Computed values

Experimentally, SnSe2 (P-3m1) has a cohesive energy of 3.03 eV per atom (heats of formation). Experimentally, SnSe2 (trigonal, P-3m1) has a density of 6.01 g/cm³. At the r2SCAN level, SnSe2 (Pna21) shows a density of 4.75 g cm⁻³, an E_compound − E_competing phases of 57 meV per atom and an atomisation energy per atom of 3.14 eV per atom.
According to PBEsol, the (010) surface of Hf4CuAu3 (Pmm2) has a workfunction of 4.56 eV.
At the r2SCAN level, triclinic BCa8O48Ru8Sr8Y7 (P1, #1) shows a Young's modulus of elasticity of 173 GPa.
At the r2SCAN level, a neutral O vacancy in InGeO3 (P-31m) shows a change in net spin moment caused by a single vacancy of 0.00 μ_B.
At the r2SCAN level, β-CdO4U shows a total magnetic moment per atom of 0.00 μB per atom.
According to r2SCAN, an orthorhombic CaGa2Pt(112) slab (Cmcm, #63) has a workfunction of 3.70 eV.
At the r2SCAN+U, with HSE06's ε∞ level, monoclinic CaNdNiO6Ta (P21, #4) shows a maximum zone-center phonon frequency with LO-TO splitting of 788 cm⁻¹.
At the r2SCAN+rVV10 level, orthorhombic Al5As3S3 (I212121, #24) shows a calculated energy band gap of 2.15 eV.
According to QSGW with the vertex, tetragonal Ag2LiS4Sb (I-4, #82) has an Eg (QSGW with vertex corrections) of 2.26 eV and a minimum direct band gap from QSGW with vertex corrections of 2.26 eV.
At the RPBE level, a tetragonal GeSi3W2(110) slab (P4/nmm, #129) (slab: large) shows an E_ads(C) from RPBE of 1.74 eV, an E_ads(O) from RPBE of -0.72 eV and a ΔE_C* − ΔE_O* (RPBE) of 2.46 eV.
According to r2SCAN, a rhombohedral B2Be3N2O3(11-20) slab (R3m, #160) has a VBM depth below vacuum of 5.24 eV.
At the r2SCAN level, monoclinic Cu2K2PtS4 (C2/m, #12) shows a formation energy of -0.71 eV per atom.